Calculated properties

formula & symmetry & case & functional & remark & result \\
\hline
W6 cluster adsorbed on clean TiN(100) & - & lowest form found, unreacted with the surface & RPBE & the same calculation in r2SCAN+rVV10 missed its lab check; a larger cell may hold a lower, longer shape; the program warned about an electronic state & energy required to detach a single atom from the cluster onto the bare surface as an isolated adatom 3.02 eV \\
the gas-phase reaction AlH2(SMe) → AlH2 + SMe & - & - & a collision-limit estimate on r²SCAN-D4//PBE0-D3(BJ) & not checked against measurements & log₁₀ of the upper-bound high-pressure-limit rate coefficient in s⁻¹ at 200 °C -22.5; log₁₀ of the upper-bound high-pressure-limit rate coefficient in s⁻¹ at 300 °C -15.5; log₁₀ of the upper-bound high-pressure-limit rate coefficient in s⁻¹ at 400 °C -10.5 \\
amorphous In-Ga-Zn oxide (In:Ga:Zn = 3:1:2) & - & O atom (neighbours Zn at 1.99 Å (which has 4 O), In at 2.12 Å (4 O), In at 2.13 Å (6 O), In at 2.45 Å (6 O); 3.62 Å from the defect) at an O vacancy holding one H (charge 0; as H on metal; the missing O was bonded to 3 In and 1 Ga; nearest metals In at 2.0 Å, Ga at 2.1 Å, In at 2.2 Å, In at 2.3 Å and Zn at 3.2 Å) & LAK on r²SCAN geometries & a learned potential made the glass; it may ionize in a larger cell; this form is never the stable one in HSE06 & spin-up minus spin-down s-electron count in the atomic PAW sphere 0.007 electrons; l = 1 projected spin population in the atom's PAW augmentation sphere 0.087 electrons \\
HCO adsorbed on Si-terminated PtSi(011) (axes b < a < c) & - & - & rev-vdW-DF2 & - & nearest surface Si distance from adsorbate C 1.91 angstrom; nearest surface Pt distance from adsorbate C 2.28 angstrom; nearest surface Si distance from adsorbate O 1.71 angstrom; adsorbate C–H bond length 1.10 angstrom; adsorbate C–O bond length 1.40 angstrom \\
the aqueous cleavage of the Ga-P bond of Ga(OH)2(H2O)-PH2 (a cluster model of GaP) by HF & - & 1 further explicit water, etchant at 1 mol/L, a path on which the metal first binds the new group & PBE0-D3(BJ)/SMD//B3LYP-D4 & this method missed its lab check; includes the metal's uptake of water; the metal may hold too few waters & ΔG(separated reactants → reactant complex) at 25 °C -14.0 kJ mol⁻¹; relative Gibbs free energy of TS1 (Ga-F bond forming and 2 H transfers, 25 °C, separated reactants set to zero) 25.0 kJ mol⁻¹; free-energy difference at 25 °C (first intermediate, with the bond intact and a non-water entering group attached to the metal, minus separated reactants) -30.5 kJ mol⁻¹; free energy of the second transition state (3 hydrogen transfers) with respect to the isolated reactants at 25 °C 27.3 kJ mol⁻¹; Gibbs free energy of the second intermediate (bond intact, new non-water ligand on the metal) relative to the separated reactants at 25 °C -3.1 kJ mol⁻¹; Gibbs energy ΔG of the post-reactive complex relative to the reactants at infinite separation (25 °C) -15.0 kJ mol⁻¹ \\
Al(111) (clean surface) & - & intact adsorbed EtSH, coverage 0.91 per nm² & r²SCAN on r²SCAN+rVV10 geometries & - & work function (WF) of the surface with the adsorbed species 3.35 eV \\
free pair of neutral helium and platinum atoms & - & lowest electronic state found, spin-unrestricted & scalar-relativistic r²SCAN & - & expectation value of the total spin-squared operator S² at r = 0.8 Å 0.00; expectation value of the total spin-squared operator S² at r = 0.9 Å 0.00; expectation value of the total spin-squared operator S² at r = 1 Å 0.00; expectation value of the total spin-squared operator S² at r = 1.1 Å 0.00; expectation value of the total spin-squared operator S² at r = 1.2 Å 0.00; expectation value of the total spin-squared operator S² at r = 1.3 Å 0.00 \\
gas-phase reaction Y(NEt2)3 + H2O → Y(NEt2)2(OH) + HNEt2 & - & - & CCSD(T)//PBE0-D3(BJ) & not checked against measurements & ΔH_rxn at 298 K -62.0 kJ mol⁻¹ \\
BF₃(ads) on a-SiO₂, Si-CH₃ site density 4.1 /nm² & - & coverage 0.69 per nm², intact & rev-vdW-DF2//r²SCAN+rVV10 & not checked against measurements; one small patch, and a learned potential made the glass; at best metastable, as a reacted form is lower in r2SCAN+rVV10 & E_ad (negative values indicate attraction to the surface) -0.30 eV \\
iPr-dad adsorbed on Co/Si-terminated CoSi(100) precovered with 15.4 Si per nm² & - & 1.56 nm² cell, iPr-dad: 1,4-diisopropyl-1,4-diazabutadiene & RPBE//rev-vdW-DF2 & the same calculation in rev-vdW-DF2 missed its lab check on clean surfaces; the surface itself rearranges; an adsorbed state may be short-lived; the layer is metastable & adsorption energy, with more negative values meaning stronger binding -0.56 eV; ΔE_ads relative to the clean surface (positive = weaker adsorption) -0.04 eV \\
gas-phase reaction RuCp2 + Si(NH2)4 → Ru(NH2)Cp + Si(NH2)3(cyclo[CHCHCHCHCH]) & - & second reactant: a molecular model of an amino group; surface modeled: silicon nitride & PW6B95-D3(BJ)//ωB97X-D3(BJ) & not checked against measurements; another of the model's groups binds in the highest saddle, which may lie too low & H(TS) − ΣH(isolated starting reactants) at 298 K for step 1 of 2 on the singlet path 240.2 kJ mol⁻¹ \\
one added water molecule (whole or as two hydroxyls) in amorphous Ga2O3 & - & at a site beside a void where it rests at charge 0 as two hydroxyls, with O bonded to Ga at 1.92 Å, Ga at 1.94 Å, and O bonded to Ga at 1.88 Å, Ga at 1.95 Å & HSE06 (relaxed in HSE06) & a learned potential made the glass; not checked against measurements, and a related check on crystals missed; one site in one model & energy of two hydroxyls relative to the intact molecule -0.64 eV \\
decomposition of chemisorbed or physisorbed SiCl₃N(CH₃)₂ to surface-bound SiCl₂N(CH₃)₂ and Cl on Ni/Si-terminated NiSi(111) & - & - & harmonic transition-state theory on rev-vdW-DF2 & this method missed its lab check on barriers; the saddle is mainly another motion than the bond's breaking & log10 of the forward rate constant in s⁻¹ at 200 °C 9.3; log10 of the forward rate constant in s⁻¹ at 300 °C 9.8; log10 of the forward rate constant in s⁻¹ at 400 °C 10.2; log₁₀(k_−1/s⁻¹), reverse step, per site with θ = 1 for each reacting adsorbate, T = 300 °C -5.6; log10 of the reactive sticking coefficient at 300 °C -3.0 \\
GaN(0001), with NH2 on three in four of the top Ga atoms and NH3 on the rest & - & etch step *Ga + *NH2 + HF(g) → *Ga-F + NH3(g) (HF turning NH2 into NH3), 1.05 nm² cell & rev-vdW-DF2//r²SCAN+rVV10 & not checked against measurements; a barrierless path may exist; a higher saddle may lie on the way; the polar slab has an unscreened field; the saddle covers only a later part of the step; the saddle covers only part of the step & reverse barrier from the adsorbed products 0.26 eV \\
amorphous Si₃N₄ film surface with NH₂ and NH site densities of 4.3 and 4.3 nm⁻², respectively & - & reaction MoCl5 → MoCl5* (in which the surface's Si-N bond parts), 1.16 nm² cell, gas at 10 Pa & transition-state theory on r²SCAN+rVV10 & this method missed its lab check on sticking probabilities; includes a surface proton's move; its edge-sharing tetrahedra may be unusually reactive; one patch of a glass that a learned potential made; the slab has a lower form; with estimated vibrations & log10 of the prefactor of the reaction from the adsorbed state in s⁻¹ at 250 °C 13.2; log10 of the first-order rate constant for reaction of the adsorbed species, in s⁻¹, at 250 °C -0.7 \\
interstitial Ru in amorphous Al₃O₃N & - & charge +4, Fermi level at mid-gap, mean over cells' lowest sites & PBEsol on r²SCAN geometries & not checked against measurements; a learned potential made the glass & incorporation energy with respect to bulk Ru 6.43 eV; incorporation energy relative to an isolated Ru atom -1.33 eV \\
4H-SiC & - & C-site Se, on the hexagonal site of C, net spin 1 μB at charge +1 and 0 μB at charge 0 & DD-r²SCAN & from an extrapolated curve; such barriers missed their lab check, and real ones can be far lower & classical electron capture barrier at charge +1 from the configuration coordinate diagram 0.04 eV \\
rutile SnO₂ & P4₂/mnm & Sn-site Ga, charge -1 & HSE06 & - & on-site IFC of Ga (softest axis) 10.9 eV/Å²; on-site force constant of Ga along the intermediate principal axis 11.0 eV/Å²; on-site IFC of Ga (stiffest axis) 18.3 eV/Å² \\
nonpolar orthorhombic Pbcn HfO₂ co-doped with 6.25% Ta on the cation sublattice and 3.12% N on the anion sublattice & - & stress-free, one quasi-random Hf30Ta2O62N2 cell & LDA & not checked against measurements & E − E_Pca2_1 114.2 meV per formula unit \\
bond scission in adsorbed CH₂OH yielding HCHO* + H* on the Si/Ti-terminated (131) plane of the C54 polymorph of TiSi₂ (Miller indices for a < b < c) & - & - & optB88-vdW//rev-vdW-DF2 & the same calculation in rev-vdW-DF2 missed its lab check & forward activation barrier from the adsorbed reactant 0.51 eV \\
dissociation of an isolated CH₃F molecule into CH₃ and F⁻ upon capture of a free electron & - & - & PBE0-D3(BJ)//ωB97X-D3(BJ) & not checked against measurements & thermodynamic threshold energy at 0 K 1.39 eV \\
amorphous InGaZnO₄ (a-InGaZnO₄) & - & In atom (bonded to 5 O; to 6 O without the defect; 3.03 Å from the defect) at an O vacancy holding one H (charge -1; as H on metal; the missing O was bonded to 3 In and 1 Zn; nearest metals Zn at 1.5 Å, Zn at 1.7 Å, Zn at 1.8 Å, Zn at 2.4 Å and Zn at 3.2 Å) & HSE06 on r²SCAN geometries & such values missed their lab check, which had only other elements; a learned potential made the glass; metals trap two of the electrons, and in HSE06 such forms are almost never as stable as charge +1; includes a lasting rearrangement of the glass & C_Q (e²qQ/h) of ¹¹⁵In -267 MHz \\
gaseous CuCl(NH2)⁺ & - & singlet, rearranged, cation of: amidochlorocopper & ωB97X-D3(BJ) & - & Hirshfeld charge of the copper atom 0.68 e; Hirshfeld charge of the chlorine atom 0.12 e \\
amorphous Al₂O₃ surface bearing 7.2 OH groups per nm² & - & reaction [C4H10O3Si]H* + MoO2Cl2 → [C4H10O3Si]MoO2Cl* + HCl at a full inhibitor layer of butyltrihydroxysilane (bound by Si(nBu)(OH)3 + OH* → SiC4H11O3* + H2O; 3.6 per nm²), 1.11 nm² cell & ωB97M-V//r²SCAN+rVV10 & not checked against measurements; an unconfirmed saddle; one patch of a glass that a learned potential made; the slab has a lower form & transition-state energy referenced to the reactants at infinite separation -0.01 eV; activation energy E_a referenced to the adsorbed state 0.93 eV \\